Simulation summary

## monoclinic HfO$_2$ [No. 14], vacancy on the oxygen sublattice adjacent to interstitial hydrogen, charge -2, spin 1/2, on the O site with 4 Hf at a mean 2.20 Å, about C1 symmetry, nucleus: Hf with 7 O at 2.05 to 2.33 Å and 1 H at 2.49 Å, 5.67 Å from the atom with the most spin
HSE06 results
remark: hardly checked against measurements for such a metal; the orbital term is left out, and may be large; the isotropic part lacks core polarization
principal ¹⁷⁷Hf hyperfine value (smallest in size): 11.2 MHz
principal ¹⁷⁷Hf hyperfine value (middle in size): 11.6 MHz
principal ¹⁷⁷Hf hyperfine value (largest in size): 12.0 MHz